Calculated properties

ωB97M-V/SMD//B3LYP-D4 gives the transition state in the aqueous cleavage of the Ge-H bond of Ge(GeH3)3-H (a cluster model of germanium) by acid hydrolysis with H3O⁺ (3 further explicit waters, etchant at 1 mol/L, direct path with no adduct; at this point: Ge-O forms, Ge-H breaks and 2 H transfers) a Ge–H(leaving group) Wiberg bond index of 0.39, a central Ge atomic charge (IAO) of 0.20 e, an IAO-derived partial atomic charge on the H being displaced of -0.11 e and a forming-bond Ge–O Wiberg index of 0.17.